Computed values

compound, case, theory, remark, result
rock-salt MgO, "Ga–N complex (Ga_Mg–N_O), charge -1, spin 1/2, about C4v symmetry, nucleus: Mg with 6 O at 1.97 to 2.12 Å, 4.46 Å from the atom with the most spin", HSE06 hybrid DFT, this charge is never the stable one, ²⁵Mg NQCC -8.46 MHz; asymmetry parameter η 0.00; N↑ − N↓ in the atom's Voronoi cell 0.011 electrons; s-orbital spin population in the atom's PAW sphere 0.004 electrons; PAW-sphere p spin population of the atom 0.002 electrons; atomic d spin population ρd (PAW sphere) 0.001 electrons
4H-SiC, "Be–Mg complex (Be_Si–Mg_Si), 4H polytype, charge -1, spin 1/2, on the hexagonal site of Si and the hexagonal site of Si, about C1 symmetry, nucleus: Mg with 4 C at 2.06 to 2.19 Å, part of the defect, 2.17 Å from the atom with the most spin", PBEsol on HSE06 geometries, may be spin-contaminated, ²⁵Mg NQCC -12.2 MHz; N↑ − N↓ in the atom's Voronoi cell 0.044 electrons